Simulation summary

We ran PBE0-1/3 on CaPbC2O6 (R-3) and found that its calculated smallest direct gap is 7.284 eV and its median of the energy distribution of optical transitions is 11.40 eV.